DFT results

According to r2SCAN, a neutral Ge-on-Si antisite (site 2 of 5) in W3MoGeSi7 in Imm2 (36-atom cell) has a density of electronic states g(E) within roughly 0.4 eV on either side of the Fermi level of 0.111 states/eV per atom.

According to r2SCAN, Ti-site Cr (Cr(Ti)) in monoclinic intermetallic TiAu4 in #12 (1 in 6) has a density of electronic states g(E) within roughly 0.4 eV on either side of the Fermi level of 0.466 states/eV per atom, a spin polarization P close to the Fermi level of 15.73 %, a total spin magnetic moment of the cell of 4.178 μB and a maximum site-projected spin moment of 3.951 μB.

According to BEEF-vdW, a neutral H interstitial defect (H(i)) in tetragonal intermetallic YSc2Zn in #99 (32-atom cell) has a density of electronic states g(E) within roughly 0.4 eV on either side of the Fermi level of 1.336 states/eV per atom.

At the r2SCAN level, orthorhombic VFe3Mn2Ge2N2 in #42 shows a density of electronic states g(E) within roughly 0.4 eV on either side of the Fermi level of 0.618 states/eV per atom, a spin polarization P close to the Fermi level of -37.92 % and a maximum site-projected spin moment of 2.966 μB.

According to HSE12s, Pt-site Mg (Mg(Pt)) in Cr3Si-type Nb3Pt (1 in 8) has a density of electronic states g(E) within roughly 0.4 eV on either side of the Fermi level of 0.766 states/eV per atom.

At the HSE06 level, hexagonal intermetallic YCuAl in #189 shows a density of electronic states g(E) within roughly 0.4 eV on either side of the Fermi level of 0.391 states/eV per atom.

At the MS-PBEl level, a neutral missing Ag atom (v(Ag)) in orthorhombic Rb2AgBr3Cl in #38 (28-atom cell) shows a density of electronic states g(E) within roughly 0.4 eV on either side of the Fermi level of 0.439 states/eV per atom.

According to r2SCAN, Cr substituting for Mn in Mn in Fm-3m (1 in 27) has a density of electronic states g(E) within roughly 0.4 eV on either side of the Fermi level of 1.306 states/eV per atom.